Calculated properties

r2SCAN meta-GGA run on Ni3AuInBi (P3m1), neutral Ni vacancy (next to 2 Au, 3 Bi, 3 In and 6 Ni), 36-atom cell finished: density of states within about 0.4 eV of the Fermi level = 0.555 states/eV per atom
HSE06 hybrid DFT run on LaPdPb (P-62m), (10-10) surface, 13.4 Å film (remark: doubtful: it includes the strain energy of another functional's geometry) finished: surface energy = 1.03 J/m²
r2SCAN meta-GGA run on Hf5ZrO2 (C2) finished: density = 12.29 g/cm³, mean distance to the nearest neighbour = 2.236 Å, lattice constant a = 9.679 Å, lattice constant b = 5.560 Å, lattice constant c = 6.024 Å, β of the conventional cell = 122.1 °
HSE06 hybrid DFT run on Sr3Au2Ga4 (C2/m), (110) surface, 8.3 Å film finished: density of states within about 0.2 eV of the Fermi level = 0.482 states/eV per atom